First-principles data

InGaZnO4 (amorphous, low density, 5.53 g/cm³), O atom (neighbours Ga at 1.89 Å (which has 4 O), Zn at 1.93 Å (4 O), Zn at 1.96 Å (4 O); 2.8 Å from the defect) at an O vacancy holding one H (charge -1; as H on metal; the missing O was bonded to 1 Ga and 2 Zn; nearest metals Zn at 1.2 Å, Zn at 1.8 Å, Ga at 1.9 Å, Zn at 3.3 Å and Ga at 3.8 Å) by r²SCAN (remark: not checked against measurements; a learned potential made the glass; it may ionize in a larger cell; metals trap two of the electrons, and in HSE06 such forms are almost never as stable as charge +1; without the cell's charged background, about 0.2 eV higher per unit of positive charge; with the core hole its sign may differ) → initial-state oxygen 1s core-electron binding energy minus its mean value in the film without defects -0.21 eV, ΔEB(O 1s, initial state) with respect to the same site in the defect-free cell -0.70 eV
PSG with a 1:8 P:Si atomic ratio (modeled as Si32P4O74), reaction P-O + H2S → P-SH + H-O of one molecule with one P-O bond, at one 1.58 Å bond picked for a low transition state, with the attacked P bonded to 4 O, and the leaving O to 1 P and 1 Si at an angle of 143° to the bond, before the molecule comes by r2SCAN+rVV10 (remark: the glass is a bond-switching model) → attacked-P Bader charge 3.77 e, Bader charge q(O) of the leaving atom -1.61 e
tantalum disilicide (TaSi2) (P6222), Rh replacing Ta by r²SCAN → Bader charge on Rh -0.66 e, atomic magnetic moment of rhodium 0 μB, Ω_rel -3.7 Å3, minimum Rh-Si distance 2.57 Å, minimum Rh-Ta distance 3.24 Å
wz-GaN:Be,Hf with 16.7% Be and 16.7% Hf as percentages of all cation sites, zero stress, single Ga32Be8Hf8N48 SQS, lowest-energy unconstrained switching path found, 48 f.u. reversed by HSE06 on r2SCAN+rVV10 geometries (remark: not checked against measurements) → transition-state energy for polarization switching, relative to the initial polar state 63.3 meV per formula unit
silicon carbide (SiC) (F-43m), N dopant on the Si sublattice at the C-core Lomer dislocation (pure edge), Burgers vector 1/2⟨110⟩, line along ⟨110⟩, glide plane (001), core structure: 5/7 ring, one defect per 12.3 Å of line by HSE06 on r2SCAN geometries (remark: the same calculation in r2SCAN missed its lab check in Si; the crystal between the cell's cores is strongly sheared) → defect–dislocation interaction energy at defect charge q = +1, with attraction counted as positive 2.51 eV, defect–dislocation interaction energy at defect charge q = 0, with attraction counted as positive 2.62 eV
unsupported (111) nanosheet comprising 6 cationic layers of orthorhombic Pca21-ZrO2, polar axis c, with 1 × (OH⁻ added on the positive face and H⁺ added on the negative face), doped with 1 Al for Zr and 1 interstitial H per 46 Å² cell, dopants in the outermost cation layer at the polarization's positive face by r2SCAN+rVV10 (remark: not checked against measurements) → mean Al ECoN 4.9, average Al bond length 1.852 Å, mean Bader charge qB of aluminum 2.50 e, minimum Al–H distance 2.29 Å, mean per-bond change in bond vector at large distances from the dopants 0.00 Å
an N vacancy with added S near the interface of SiO2 on the polar faces of GaN, 1.3 Å into the GaN from interface 1, the Ga face, (0001), of GaN against SiO2 by HISS (remark: one site in one model; shallow levels aren't counted; the defect moves or rebonds away from this site) → q(EF = E_VBM), GaN 1 e, q (EF at GaN CBM) -1 e
shorted Hf0.5Zr0.5O2-based FeCAP (Pca21 phase, (111) orientation) with Pt(111) electrodes, 6 cation planes thick, ordered alloy, fcc Pt strained to fit the film, abrupt single-domain model, polarization counted from cubic fluorite, with 1/2 H added for each outermost cation at its top interface, polarized away from the top interface by TASK on r2SCAN+rVV10 geometries (remark: not checked against measurements) → through-thickness electric field in the film (positive along P, negative against it) 1.9 MV/cm
adsorbate-free Mo(110), band of the C-C stretch of CH bonded to two C and Co (mixed with the bend of CH bonded to two C and Co; the higher in wavenumber of 2 such; 2 modes per cell) at the reacting site after the step CoCp(CO)2 → Co(C5H5)(CO)* + CO*, cell covering 1.1 square nanometres by r2SCAN+rVV10 (remark: such values missed their lab check in r2SCAN+rVV10; the product may have lower forms) → harmonic frequency ω of the band's lowest-frequency mode 1358 cm-1, position of the band's highest-lying mode in the harmonic approximation 1369 cm-1
first TS of the aqueous AlF2(H2O)-OAl(OH)2(H2O) + HF reaction (Al-O bond breaking, cluster model of Al2O3), 3 further explicit waters, etchant at 1 mol/L, a path on which the metal first binds the new group; at this point: Al-F forms by ωB97M-V/SMD//B3LYP-D4 → Wiberg bond order between the central Al and the leaving O 0.46, IAO charge on the central Al atom 1.60 e, charge of the departing O atom in the intrinsic atomic orbital basis -0.89 e, Wiberg bond order of the Al–F bond being formed 0.12
amorphous multicomponent oxide with In, Ga and Zn cations in a mole ratio of 3:2:1, Zn atom (bonded to 4 O; to 5 O without the defect; 2.43 Å from the defect) at interstitial H (charge +1; as a hydroxyl; nearest metals Zn at 2.4 Å, Ga at 2.5 Å, Zn at 2.5 Å, In at 2.9 Å and In at 3.1 Å) by r²SCAN (remark: such values missed their lab check; a learned potential made the glass) → ⁶⁷Zn quadrupolar coupling constant C_Q 33.6 MHz, electric field gradient asymmetry parameter 0.55
gas-phase ligand exchange SiBr4 + Al(N(CH3)2)3 → SiBr3N(CH3)2 + Al(N(CH3)2)2Br by PW6B95-D3(BJ)//ωB97X-D3(BJ) (remark: not checked against measurements) → 298 K activation enthalpy for the singlet channel measured from the separated-reactant asymptote 2.5 kJ/mol
clean w-ZnO(10-10), ligand transfer O* + SOBr2 → O-SOBr* + Br*, which hands Br to a top Zn atom (originally bonded to 3 O), simulation cell with a 1.34 nm² cross-section parallel to the surface by RPBE//r2SCAN+rVV10 (remark: not checked against measurements) → ΔE (separated reactants → product, best site) -1.80 eV
nickel disilicide (NiSi2) (Fm-3m), In interstitial migration by PBEsol on r2SCAN geometries (remark: not checked against measurements) → migration energy for three-dimensional diffusion 2.08 eV, formation energy of the highest transition state for In migration, referenced to bulk In 6.80 eV
IrH(PF3)3 + CH3CH2I → IrH(C2H5)I(PF3)3 (gas phase, oxidative addition) by transition-state theory with Eckart tunneling on PBE0-D3(BJ)//ωB97X-D3(BJ) (remark: the same calculation in ωB97M-V missed its lab check on rates; may be far slower at low pressure; backside and radical paths weren't searched) → log10(k∞/cm³ molecule⁻¹ s⁻¹) at 100 °C -24.9, log10(k∞/cm³ molecule⁻¹ s⁻¹) at 200 °C -23.1, log10(k∞/cm³ molecule⁻¹ s⁻¹) at 300 °C -21.9, log10(k∞/cm³ molecule⁻¹ s⁻¹) at 400 °C -21.1
a-InGaO (In:Ga = 1:5), O atom (neighbours Ga at 1.88 Å (which has 4 O), Ga at 1.90 Å (5 O), Ga at 1.91 Å (5 O)), pristine structure from quench run 8 by HSE06 ΔSCF on r2SCAN geometries (remark: not checked against measurements; a learned potential made the glass) → O 1s XPS binding energy shift vs. the mean over O atoms in the defect-free film 0.60 eV